Relaxed structures from a DFT study of interstitial O in a stack of monoclinic HfO2(010) between Mo(110) electrodes

They can include metastable forms and reference structures, such as a clean host or a free molecule. Learned potentials proposed many of the starting structures, and made any amorphous part.

A periodic cell (Hf56Mo75O113), relaxed in r2SCAN:
244
Lattice="10.59 0 0 -1.6816 10.0883 0 0.6864 0.2743 29.7696" pbc="T T T"
Mo 1.249 3.637 0.023
Mo 6.829 7.662 0.003
Mo 1.729 8.949 0.048
Mo 9.022 0.248 0.15
Mo 9.167 2.939 0.055
Mo 6.697 5.056 0.15
Mo 1.429 6.361 0.09
Mo 4.981 0.635 2.127
Mo 5.191 3.311 2.137
Mo 2.759 5.343 2.136
Mo 3.045 8.037 2.14
Mo 7.64 1.284 2.161
Mo -0.178 1.969 2.223
Mo 2.49 2.647 2.188
Mo 7.942 4.013 2.164
Mo 0.003 4.651 2.187
Mo 5.428 5.993 2.164
Mo 8.191 6.728 2.188
Mo 0.293 7.319 2.181
Mo 5.725 8.697 2.154
Mo 8.471 9.389 2.185
Mo 0.57 10.043 2.172
Mo 8.894 0.294 4.384
Mo 1.014 0.968 4.384
Mo 3.727 1.658 4.366
Mo 6.437 2.328 4.359
Mo 9.141 2.991 4.39
Mo 1.272 3.668 4.366
Mo 3.975 4.346 4.352
Mo 6.68 5.02 4.379
Mo 9.408 5.686 4.395
Mo 1.516 6.345 4.367
Mo 4.232 7.033 4.362
Mo 6.963 7.708 4.369
Mo -0.928 8.372 4.42
Mo 1.793 9.047 4.363
Mo 4.493 9.718 4.385
Mo 2.983 8.037 6.541
Mo 4.96 0.628 6.601
Mo 7.669 1.308 6.559
Mo 10.359 1.961 6.596
Mo 2.536 2.663 6.558
Mo 5.213 3.338 6.595
Mo 7.94 4.036 6.574
Mo 0.041 4.683 6.596
Mo 2.744 5.357 6.559
Mo 5.49 6.057 6.576
Mo 0.309 7.388 6.606
Mo 5.705 8.691 6.61
Mo 8.421 9.379 6.626
Mo 0.568 10.075 6.601
Mo 8.151 6.695 6.654
Mo 6.478 2.41 8.594
Mo 4.04 7.111 8.65
Mo 1.129 1.026 8.716
Mo 9.13 2.951 8.699
Mo 1.32 3.637 8.67
Mo 3.978 4.464 8.705
Mo 1.74 9.038 8.741
Mo 8.794 0.245 8.778
Mo 6.538 5.11 8.825
Mo 9.49 5.655 8.753
Mo -0.923 8.38 8.806
Mo 4.542 9.747 8.793
Mo 3.606 1.688 8.862
Mo 7.054 7.727 8.911
Mo 1.418 6.186 8.953
O 5.472 1.257 9.96
O 3.509 8.577 10.284
O 6.694 3.632 10.438
O 9.39 4.226 10.395
O 3.782 3.348 10.476
O 0.472 9.043 10.474
O 8.918 1.473 10.552
O 6.787 6.326 10.658
O 1.464 6.421 10.999
Hf 5.049 7.326 11.232
Hf -0.049 2.603 11.256
Hf -0.332 7.323 11.374
Hf 5.311 2.558 11.556
Hf 2.645 4.824 11.6
Hf 7.9 4.753 11.759
Hf 2.061 9.571 11.783
Hf 7.38 9.871 11.764
O 4.453 5.718 12.244
O 10.739 0.814 12.304
O 5.292 0.737 12.462
O 9.628 5.816 12.513
O 1.314 3.48 12.586
O 5.965 8.501 12.669
O 8.601 8.443 12.781
O 6.623 3.438 12.916
O 9.247 3.364 12.871
O 3.291 8.344 12.942
O 0.685 8.381 12.902
O 4.014 3.384 12.998
O 2.755 0.786 13.105
O 8.021 0.819 13.194
O 7.088 5.863 13.284
O 1.972 5.732 13.412
Hf -0.62 9.81 13.833
Hf 0.143 4.784 13.907
Hf 4.643 9.793 13.899
Hf 5.363 4.825 13.972
Hf 2.734 2.481 14.333
Hf 7.254 7.591 14.314
Hf 8.028 2.529 14.359
Hf 1.975 7.509 14.393
O 0.974 1.468 14.911
O 5.366 6.617 14.921
O 6.293 1.463 14.996
O 0.15 6.519 14.994
O 8.664 8.963 15.327
O 1.518 3.869 15.438
O 9.461 3.92 15.378
O 3.372 8.965 15.419
O 6.029 8.969 15.417
O 4.159 3.932 15.453
O 6.79 3.941 15.475
O 0.71 8.968 15.46
O 3.644 1.476 15.818
O 8.949 1.482 15.838
O 8.079 6.545 15.841
O 2.79 6.54 15.966
Hf 0.109 2.525 16.478
Hf 5.405 2.529 16.506
Hf -0.722 7.59 16.485
Hf 4.568 7.578 16.534
Hf 8.115 4.796 16.93
Hf 1.987 9.819 16.932
Hf 7.289 9.832 16.915
Hf 2.819 4.761 16.95
O 10.736 0.774 17.537
O 5.414 0.792 17.585
O 4.604 5.812 17.569
O 9.876 5.834 17.56
O 1.397 3.401 17.955
O 6.699 3.4 17.97
O 9.348 3.393 18.023
O 0.569 8.441 17.966
O 8.502 8.443 18.022
O 5.859 8.456 17.96
O 4.053 3.389 18.076
O 3.214 8.448 18.072
O 2.786 0.791 18.44
O 8.078 0.786 18.43
O 7.237 5.833 18.449
O 1.961 5.817 18.488
Hf 0.182 4.805 19.078
Hf 5.479 4.795 19.1
Hf -0.654 9.842 19.074
Hf 4.634 9.847 19.095
Hf 2.763 2.534 19.534
Hf 8.069 2.541 19.506
Hf 1.921 7.577 19.534
Hf 7.216 7.583 19.515
O 1.002 1.508 20.131
O 0.149 6.561 20.14
O 6.307 1.507 20.163
O 5.445 6.557 20.154
O 9.484 3.942 20.527
O 8.639 8.974 20.521
O 1.552 3.939 20.638
O 4.197 3.943 20.584
O 6.847 3.937 20.634
O 0.698 8.983 20.637
O 3.349 8.981 20.571
O 5.993 8.972 20.643
O 8.963 1.507 21.009
O 8.091 6.553 21.038
O 3.651 1.521 21.058
O 2.797 6.56 21.079
Hf 0.135 2.568 21.663
Hf 5.435 2.56 21.683
Hf 4.568 7.583 21.7
Hf 9.853 7.604 21.668
Hf 2.858 4.81 22.134
Hf 8.135 4.803 22.106
Hf 1.99 9.844 22.108
Hf 7.278 9.852 22.083
O 5.443 0.81 22.743
O 10.75 0.788 22.685
O 9.916 5.828 22.694
O 4.638 5.828 22.753
O 1.46 3.448 23.139
O 6.744 3.414 23.142
O 9.379 3.391 23.142
O 0.539 8.486 23.146
O 8.475 8.445 23.172
O 3.186 8.465 23.245
O 5.823 8.463 23.178
O 4.107 3.427 23.272
O 8.09 0.767 23.613
O 2.87 0.764 23.685
O 7.286 5.846 23.683
O 2.017 5.864 23.7
Hf 0.208 4.856 24.237
Hf -0.713 9.88 24.247
Hf 5.531 4.803 24.311
Hf 4.586 9.879 24.273
Hf 2.844 2.539 24.695
Hf 8.164 2.531 24.667
Hf 1.843 7.638 24.718
Hf 7.176 7.634 24.691
O 1.07 1.581 25.17
O 0.079 6.631 25.24
O 6.416 1.475 25.376
O 5.4 6.575 25.355
O 9.519 3.989 25.572
O 8.512 9.053 25.637
O 6.935 3.866 25.795
O 4.313 4.018 25.847
O 3.221 9.053 25.777
O 1.619 3.917 25.903
O 0.558 8.972 25.873
O 5.87 8.971 25.887
O 9.251 1.479 26.091
O 3.882 1.658 26.234
O 2.683 6.642 26.338
O 7.985 6.677 26.313
Hf 4.441 7.661 26.806
Hf 0.345 2.547 26.896
Hf 9.729 7.687 26.868
Hf 5.688 2.538 27.008
Hf 2.967 4.844 27.202
Hf 8.294 4.827 27.159
Hf 6.996 10.044 27.216
Hf 1.578 10.123 27.236
O 1.538 1.039 27.608
O 10.049 5.829 27.619
O 7.25 1.353 27.918
O 9.351 3.267 27.925
O 4.542 6.004 28.056
O 6.641 4.129 28.299
O 8.55 9.095 28.289
O 4.988 0.418 28.36
Mo 1.739 1.323 29.636
Mo 10.103 6.062 29.602
Mo 5.07 10.032 29.553
Mo 7.214 2.535 29.747
Mo 4.62 4.522 29.651
Mo 5.017 7.336 29.697
Mo -0.254 8.611 29.678
Mo 4.365 1.925 29.762

A periodic cell (Hf56Mo75O113), relaxed in HSE06:
244
Lattice="10.59 0 0 -1.6816 10.0883 0 0.6864 0.2743 29.7696" pbc="T T T"
Mo 3.667 1.606 0.021
Mo 6.506 2.217 0.005
Mo 9.149 2.868 0.076
Mo 1.269 3.575 0.075
Mo 6.825 7.629 0.051
Mo 1.698 8.887 0.108
Mo 9.019 0.202 0.19
Mo 6.694 4.991 0.187
Mo 1.394 6.323 0.153
Mo 4.978 0.57 2.146
Mo 7.621 1.222 2.171
Mo -0.189 1.904 2.247
Mo 2.485 2.576 2.201
Mo 5.187 3.244 2.166
Mo 7.936 3.953 2.175
Mo -0.01 4.582 2.211
Mo 2.757 5.28 2.162
Mo 5.415 5.923 2.184
Mo 8.175 6.672 2.216
Mo 0.27 7.24 2.21
Mo 3.039 7.97 2.161
Mo 5.725 8.636 2.178
Mo 8.456 9.334 2.213
Mo 0.563 9.981 2.188
Mo 8.875 0.219 4.419
Mo 1.022 0.897 4.389
Mo 3.725 1.578 4.373
Mo 6.438 2.263 4.363
Mo 9.126 2.904 4.409
Mo 1.274 3.594 4.381
Mo 3.966 4.263 4.366
Mo 6.68 4.94 4.388
Mo 9.398 5.593 4.414
Mo 1.52 6.26 4.382
Mo 4.243 6.954 4.379
Mo 6.95 7.619 4.365
Mo -0.922 8.304 4.423
Mo 1.787 8.962 4.352
Mo 4.49 9.648 4.394
Mo 4.965 0.537 6.54
Mo 2.992 7.943 6.525
Mo 7.672 1.212 6.603
Mo 10.384 1.905 6.588
Mo 2.537 2.59 6.567
Mo 5.225 3.251 6.591
Mo 7.927 3.915 6.615
Mo 0.034 4.6 6.588
Mo 2.742 5.264 6.559
Mo 5.481 5.949 6.587
Mo 8.154 6.593 6.645
Mo 0.324 7.307 6.59
Mo 5.705 8.624 6.638
Mo 8.427 9.292 6.613
Mo 0.571 10.013 6.596
Mo 4.017 6.963 8.636
Mo 8.89 0.246 8.706
Mo 1.143 0.85 8.681
Mo 6.329 2.231 8.665
Mo 9.188 2.845 8.702
Mo 1.39 3.506 8.705
Mo 9.513 5.587 8.715
Mo -0.907 8.261 8.739
Mo 1.884 8.987 8.697
Mo 3.847 1.653 8.843
Mo 3.926 4.329 8.764
Mo 6.504 5.029 8.834
Mo 7.036 7.566 8.825
Mo 4.527 9.639 8.785
Mo 1.415 6.152 8.879
O 3.479 8.454 10.235
O 6.208 9.141 10.216
O 6.78 3.502 10.346
O 9.386 4.202 10.338
O 0.443 9.182 10.284
O 9.004 1.501 10.512
O 6.766 6.271 10.625
O 3.554 1.479 10.83
O 1.45 6.466 10.922
Hf 5.105 7.393 11.195
Hf 0.001 2.651 11.272
Hf -0.293 7.407 11.34
Hf 5.21 2.573 11.389
Hf 2.656 4.955 11.588
Hf 7.902 4.751 11.71
Hf 2.075 9.771 11.714
Hf 7.365 9.933 11.787
O 5.521 0.767 12.267
O 0.222 0.861 12.262
O 4.405 5.914 12.327
O 9.63 5.869 12.405
O 1.314 3.577 12.598
O 5.958 8.516 12.746
O 9.244 3.426 12.848
O 3.952 3.503 12.808
O 6.582 3.492 12.845
O 0.679 8.503 12.809
O 8.593 8.52 12.784
O 3.262 8.514 12.972
O 8.103 0.851 13.239
O 7.114 5.903 13.25
O 2.849 0.806 13.267
O 1.914 5.855 13.365
Hf -0.603 9.883 13.844
Hf 0.127 4.878 13.882
Hf 5.373 4.893 13.899
Hf 4.65 9.848 13.884
Hf 2.74 2.57 14.294
Hf 8.01 2.599 14.336
Hf 7.256 7.634 14.306
Hf 1.969 7.625 14.356
O 6.266 1.536 14.942
O 0.974 1.566 14.883
O 0.122 6.615 14.951
O 5.426 6.637 14.953
O 8.669 9.023 15.329
O 1.506 3.958 15.421
O 4.153 3.973 15.357
O 9.453 3.984 15.357
O 3.382 9.034 15.436
O 6.027 9.018 15.425
O 6.789 3.987 15.464
O 0.714 9.024 15.452
O 3.625 1.572 15.845
O 8.934 1.562 15.84
O 8.096 6.601 15.845
O 2.807 6.603 15.904
Hf 0.105 2.593 16.46
Hf 5.395 2.588 16.482
Hf -0.726 7.643 16.482
Hf 4.576 7.632 16.513
Hf 2.818 4.836 16.919
Hf 8.113 4.851 16.916
Hf 1.997 9.894 16.919
Hf 7.292 9.897 16.902
O 10.739 0.839 17.526
O 5.423 0.855 17.574
O 4.586 5.869 17.565
O 9.874 5.889 17.558
O 1.399 3.463 17.945
O 4.048 3.461 18.048
O 6.695 3.458 17.967
O 9.346 3.459 18.02
O 0.57 8.506 17.962
O 5.86 8.511 17.962
O 8.502 8.512 18.023
O 3.215 8.514 18.072
O 2.789 0.841 18.448
O 8.077 0.836 18.43
O 7.227 5.887 18.439
O 1.947 5.879 18.455
Hf 5.48 4.848 19.087
Hf 0.186 4.855 19.071
Hf -0.651 9.899 19.066
Hf 4.638 9.896 19.087
Hf 2.769 2.586 19.522
Hf 8.069 2.588 19.502
Hf 1.925 7.628 19.526
Hf 7.218 7.631 19.51
O 1.016 1.557 20.135
O 6.32 1.548 20.171
O 0.169 6.601 20.15
O 5.461 6.598 20.163
O 9.493 3.978 20.53
O 8.649 9.012 20.527
O 1.559 3.979 20.641
O 4.205 3.975 20.578
O 6.851 3.974 20.637
O 0.705 9.02 20.643
O 3.358 9.018 20.577
O 5.999 9.009 20.65
O 8.976 1.549 21.01
O 8.11 6.593 21.032
O 3.664 1.563 21.056
O 2.816 6.596 21.066
Hf 0.138 2.604 21.666
Hf 5.439 2.593 21.683
Hf -0.731 7.64 21.669
Hf 4.573 7.62 21.701
Hf 8.141 4.844 22.105
Hf 2.864 4.851 22.135
Hf 1.999 9.887 22.11
Hf 7.289 9.893 22.086
O 10.749 0.828 22.703
O 9.909 5.87 22.718
O 5.442 0.849 22.762
O 4.63 5.867 22.768
O 9.382 3.436 23.151
O 1.464 3.485 23.154
O 6.748 3.453 23.151
O 0.544 8.521 23.161
O 5.827 8.499 23.195
O 8.479 8.491 23.187
O 4.107 3.468 23.281
O 3.189 8.508 23.253
O 8.094 0.798 23.622
O 2.865 0.796 23.69
O 2.006 5.898 23.697
O 7.275 5.883 23.679
Hf 0.21 4.883 24.246
Hf 5.538 4.834 24.312
Hf -0.706 9.905 24.259
Hf 4.596 9.906 24.284
Hf 2.852 2.561 24.708
Hf 8.175 2.556 24.677
Hf 1.856 7.666 24.73
Hf 7.187 7.66 24.708
O 1.086 1.6 25.195
O 0.108 6.647 25.28
O 6.44 1.502 25.395
O 5.425 6.592 25.383
O 9.538 3.994 25.592
O 8.535 9.057 25.668
O 6.946 3.889 25.809
O 3.249 9.048 25.792
O 1.638 3.919 25.936
O 4.322 4.027 25.863
O 0.575 8.992 25.896
O 5.885 8.985 25.918
O 9.25 1.489 26.123
O 3.91 1.657 26.248
O 2.722 6.643 26.334
O 8.017 6.676 26.311
Hf 4.46 7.658 26.833
Hf 0.353 2.547 26.922
Hf 9.742 7.687 26.886
Hf 5.704 2.569 27.013
Hf 8.305 4.83 27.185
Hf 2.979 4.857 27.223
Hf 1.584 10.148 27.265
Hf 6.995 10.064 27.258
O 1.534 1.028 27.634
O 10.045 5.832 27.66
O 7.201 1.311 27.956
O 9.372 3.276 27.954
O 4.547 5.989 28.092
O 6.67 4.091 28.325
O 4.97 0.312 28.446
O 8.53 9.087 28.355
Mo 10.077 6.033 29.628
Mo 5.035 9.982 29.588
Mo 1.737 1.283 29.654
Mo 4.582 4.484 29.685
Mo 5.014 7.287 29.749
Mo -0.284 8.554 29.717
